Simulation summary

Ga4Mn2Y [I4/mmm] by HSEsol → calculated VBM–CBM gap 0.00 eV
AlAuSr2(11-20) surface [R3m], 6.7 Å film by HSE06 → calculated VBM–CBM gap 0.00 eV
Ni4Pd, (110)-oriented slab, about 8 Å thick ({210} on the underlying cubic axes) by HSEsol → calculated VBM–CBM gap 0.00 eV
SnTi2(001) surface [I4/mmm], 4.5 Å film by r²SCAN+SOC → calculated VBM–CBM gap 0.00 eV
Ti3Ir2NiIn2Al, (010) film, about 13 Å thick (on the ordered crystal's own axes), with Ga for the outermost In by GAM → calculated VBM–CBM gap 0.00 eV
LaCmCl6 [P-6] by PBEsol+SOC → calculated VBM–CBM gap 2.18 eV
CsAuSe2S [C2/c], (001) surface, 7.0 Å film by HSE06 → calculated VBM–CBM gap 2.58 eV
SiZn2 [Fm-3m] by HSE06 → calculated VBM–CBM gap 0.00 eV
Ge2Zn2Zr(001) surface [Cmcm], 3.8 Å film by HISS → calculated VBM–CBM gap 0.00 eV
Ag3PTe4(100) surface [Pmn2_1], 17.3 Å film by PBEsol → calculated VBM–CBM gap 0.48 eV
In3GaPAs3 [P3m1], (11-20) surface, 8.4 Å film by HISS → calculated VBM–CBM gap 2.18 eV
YAlO3 [Pnma], (001) surface, 10.3 Å film by optB88-vdW → calculated VBM–CBM gap 3.64 eV
GaLa2Ni2 [C2/c] by HSEsol → calculated VBM–CBM gap 0.00 eV
o-HfO2(110) surface [Pca2_1], 7.2 Å film by HSE06 → calculated VBM–CBM gap 5.22 eV; vs expt.: bulk HfO2 (phase not stated): band gap 5.68 eV
HfTa2MoC3 [Cm] by HSE06 → calculated VBM–CBM gap 0.00 eV
Pd7In, (100) film, about 8 Å thick, with Al for the outermost In by HSE06 → calculated VBM–CBM gap 0.00 eV
AsCsNaRb [P6_3mc] by evGW@r²SCAN → calculated VBM–CBM gap 0.91 eV
CaScSe2(10-10) surface [R-3m], 6.8 Å film by r²SCAN → calculated VBM–CBM gap 0.00 eV
CrS6Ta2 [C2/m], nanosheet, 1 layer by HSEsol → calculated VBM–CBM gap 0.00 eV
CdTe [Pnma] by HSE06 → calculated VBM–CBM gap 1.69 eV; vs expt.: CdTe (phase not stated): band gap 1.44 eV (298 K, one of two phases listed, phase not identified)
CoHfSi2Zr [C2/m] by HSE06 → calculated VBM–CBM gap 0.00 eV
AlCa2Zn3(10-10) surface [P6_3/mmc], 4.8 Å film by r²SCAN → calculated VBM–CBM gap 0.00 eV
NiRu3(11-20) surface [P-6m2], 4.0 Å film by HSE06 → calculated VBM–CBM gap 0.00 eV
LaRhSi2 [Cmcm] by r²SCAN → calculated VBM–CBM gap 0.00 eV; vs expt.: band gap 0 eV (oC16 (CeNiSi2 type), a metal, no gap)
TaW3(010) surface [Immm], 9.0 Å film by rMS-RPBEl → calculated VBM–CBM gap 0.00 eV
CdHK2Sb(010) surface [P2_1/m], 7.2 Å film by r²SCAN → calculated VBM–CBM gap 1.53 eV
ordered NbMo0.5W0.5Se4 [Pmm2] by HSE06+D3(BJ) → calculated VBM–CBM gap 0.00 eV
FrLi3Na2P2 [R-3m] by sX-LDA → calculated VBM–CBM gap 1.01 eV
Mg4Se3SnTe2 [Cm] by HSE03 → calculated VBM–CBM gap 0.69 eV
Ta4Cr, (100) film, about 7 Å thick ({210} on the underlying cubic axes), with V for the outermost Ta by PBEsol → calculated VBM–CBM gap 0.00 eV
ordered Mg0.4Cd0.4Hg0.2S [Cm] by HSE06 → calculated VBM–CBM gap 2.32 eV
CdHg2O6Se(100) surface [P-1], 11.9 Å film by HSEsol → calculated VBM–CBM gap 2.79 eV